r2SCAN+rVV10 predicts that CaBiO2I [Cmcm] has a volume of 21 Å³ per atom.
HSE06 gives Ag2SrSnTe4 [I222] a calculated band gap of 0.1 eV.
r2SCAN gives Cu3CdMn4O12 [Im-3] a net moment of 0.5 μB per atom.
r2SCAN predicts that Lu2Sc3Cu5Ge5 [R3m] has a density of 7.57 g/cm³, an energy above competing phases of 26 meV/atom and a states at Fermi level of 0.12 per eV per atom.
r2SCAN+U gives Fe3CrO6 [Cm] a net moment of 0.2 μB per atom.
r2SCAN gives MoN2Br2 [C2/m] a net moment of 0.0 μB per atom.
r2SCAN gives EuSbSiO6 [P312] a largest atomic moment of 5.98 μB, a magnetisation of 0.65 T and a lead of parallel spins over the best other order of 1 meV per magnetic atom.
r2SCAN predicts that MgZr2Ni2 [P4/mbm] has a net moment of 0.0 μB per atom.
r2SCAN gives CsAgBr3 [Pm-3m] an energy of formation of -1.1 eV per atom.
r2SCAN+rVV10 gives rock-salt RbCl [Fm-3m] a bulk modulus of 19 GPa. When it is measured, the bulk modulus is 16 GPa (cubic, polycrystal, 293 K).
r2SCAN+U predicts that LiMnFeO4 [Pmn21] has a largest atomic moment of 3.86 μB, a magnetisation of 0.00 T and a lead of parallel spins over the best other order of -93 meV per magnetic atom.
r2SCAN gives ThMnPN [P4/nmm] a calculated least direct gap of 1.04 eV.